Computed values

With HSE06, we obtain for the (1 0 1) surface plane of La2Mn2O3Se2 (I4/mmm) (outermost layer La, subsurface O, from the bulk band edges) an electron affinity (EA) of 1.04 eV.